Simulation summary

adsorbed TiCl<sub>4</sub> on the aluminum-terminated (110) surface of Al<sub>3</sub>Ti already bearing 7.1 CH<sub>3</sub> per square nanometer, surface cell area 1.4 nm² by RPBE//rev-vdW-DF2 (remark: the layer has a lower arrangement that the search missed; the layer is metastable; a rough estimate, and no saddle) => energy for the molecule to squeeze through the adlayer, with the gas-phase molecule as zero 2.64 eV